Q: What does r2SCAN give for Na4SeSO8 (space group F222)?
A: The volume per atom is 13.2 Å³/atom.

Task: estimate the LDA result for GaAlP2 (space group P3m1) (at 8 GPa).
Answer: minimum optical phonon frequency ω_min at the Γ point (imaginary modes negative) 61.19 cm-1

Q: What does PBE give for TiZrBa2O6 (space group P4/mmm) (-3% biaxial strain in the (110) plane)?
A: The volume per atom is 13.5 Å³/atom.

Task: estimate the PBEsol result for BiAgOTe (space group P4/nmm) (+2.25% shear strain between [100] and [001]).
Answer: total energy per atom referenced to zero strain 1.154 meV atom⁻¹ and shear stress σ_s 0.802 GPa

Task: estimate the revPBE result for B2 MoW (space group Pm-3m) (started as CsCl type).
Answer: DOS near E_F (about ±0.2 eV) 0.540 states/eV per atom, modulus of rigidity (Hill average) 134.1 GPa, Hill-averaged Young's modulus 347.6 GPa, single-crystal elastic constant C11 493.4 GPa, single-crystal elastic constant C12 179.2 GPa and single-crystal elastic constant C44 120.7 GPa

Task: estimate the MACE-MPA-0 (machine-learned potential) result for Cd2SSe (space group P4/mmm) (+0.8% uniaxial strain along [001]) (remark: without LO-TO splitting).
Answer: highest-frequency Γ mode without LO–TO splitting 180 cm-1

Task: estimate the LDA result for Ru3NiSi4 (space group Pm).
Answer: DOS near E_F (about ±0.2 eV) 0.427 states/eV per atom

Q: What does HSE06@PBE give for Sn3S2Se4 (space group P3m1) (+0.75% uniaxial strain along [1-100])?
A: The theoretical bandgap is 1.26 eV.